DFT results

At the EV93 level, the (110) surface of Cs5F4Cl in C2/m (8.1 Å film) shows an ionization potential of 4.80 eV.
According to DFT-r2SCAN, the (010) facet of monoclinic BiCuSrSe$_{3}$ in No. 11 (t$_{film}$ = 4.1 Å) has an electron affinity of 3.10 eV.
At the SevenNet-0 (machine-learned potential) level, tetragonal Ru$_{3}$V$_{2}$Zr in No. 123 shows a formation energy of -0.33 eV per atom.
According to DFT-r2SCAN, TaNbAs4 in P1 has a bulk modulus of 139 GPa.
According to DFT-PBEsol, the (001) facet of orthorhombic FeCa$_{3}$N$_{3}$ in No. 63 (t$_{film}$ = 7.4 Å) has a computed band gap of 0.00 eV.
According to DFT-HSE06, Cd substituting for Ga in Cu2InGaSe4 in I-42m (1 in 4) (remark: doubtful: it includes the strain energy of another functional's geometry) has a substitution energy of 1.09 eV.
According to SOGGA, the (11$\bar{2}$0) facet of trigonal Sn$_{2}$CaTe$_{3}$ in No. 164 (t$_{film}$ = 8.9 Å) (remark: doubtful: it includes the strain energy of another functional's geometry) has a surface energy of 0.42 J/m².
According to DFT-HSE06, the (0001) facet of rhombohedral V$_{3}$C$_{2}$ in No. 167 (t$_{film}$ = 9.1 Å) has a computed band gap of 0.00 eV.
At the DFT-HSE06 level, the (110) facet of tetragonal InFeZr$_{2}$ in No. 123 (t$_{film}$ = 8.9 Å) shows a net magnetic moment of 0.12 μB per atom.
At the AM05 level, Hf11CdSi8 in I4/m shows a density of states within about 0.4 eV of the Fermi level of 0.536 states/eV per atom.
At the MACE-MPA-0 (machine-learned potential) level, cubic ReSeTe in No. 216 shows a formation energy of -0.30 eV per atom.
According to DFT-PBEsol, cubic Al$_{4}$As$_{3}$P in No. 221 has a volume of 17.6 Å³ per atom.
At the DFT-PBEsol level, the neutral point defect Au$_{Ge}$ in trigonal In$_{3}$AuCa$_{3}$Ge$_{2}$ in No. 157 (calculated in a cell of 27 atoms) shows a density of states within about 0.4 eV of the Fermi level of 0.289 states/eV per atom.
According to DFT-r2SCAN, a Co-on-Ni substitution (Co_{Ni}) in tetragonal MgTiNi2Sb2 in I-42d (1 in 8) has a substitution energy of 0.69 eV.
According to r²SCAN+D3(BJ), monoclinic Mo$_{4}$ZrHfO$_{16}$ in No. 12 has a mean distance from Zr to its 6 nearest neighbours of 2.081 Å and a mean distance from Hf to its 6 nearest neighbours of 2.057 Å.
At the HSEsol level, the (100) facet of orthorhombic Al$_{4}$GaPAs$_{4}$ in No. 44 (t$_{film}$ = 8.0 Å) shows a computed band gap of 1.86 eV.
At the PET-MAD-S 1.6 (machine-learned potential) level, the point defect Pb$_{Ag}$ in tetragonal AgPd$_{5}$Si in No. 123 (sublattice concentration 1/4) shows a substitution energy of -1.24 eV.
At the DFT-r2SCAN level, the (100) surface of LaAuAgGe2 in I-4m2 (8.7 Å film) shows a mean distance to the nearest neighbour of 2.667 Å, a distance between the film's outermost nuclei of 7.056 Å and a shortest distance between two atoms of 2.444 Å.
According to DD-r²SCANH, tetragonal magnesium dicarbide (MgC$_{2}$) in No. 136 has a computed widest gap near the Fermi level of 4.793 eV and a computed gap between filled and empty levels of 4.793 eV.
At the DFT (LDA) level, a two-dimensional structure of rhombohedral VZr$_{3}$S$_{8}$ in No. 166 (layer count 2) shows a net magnetic moment of 0.08 μB per atom.
At the DFT-HSE06 level, the (110) facet of tetragonal PtRh$_{4}$Mg$_{5}$ in No. 123 (t$_{film}$ = 8.7 Å) shows a computed band gap of 0.00 eV.
According to GFN1-xTB (tight binding), the neutral point defect H$_{i}$ in monoclinic Ti$_{5}$NbO$_{12}$ in No. 12 (calculated in a cell of 36 atoms) has a density of states within about 0.4 eV of the Fermi level of 0.579 states/eV per atom.
According to DFT-HSE06, the point defect Au$_{Pt}$ in orthorhombic BiInPt$_{2}$Ti$_{2}$ in No. 43 (sublattice concentration 1/8) (remark: doubtful) has a computed widest gap near the Fermi level of 0.749 eV.
At the rev-vdW-DF2 level, the (11$\bar{2}$0) facet of trigonal SnCuAuAg in No. 156 (t$_{film}$ = 8.4 Å) (remark: doubtful: it includes the strain energy of another functional's geometry) shows a surface energy of 0.83 J/m².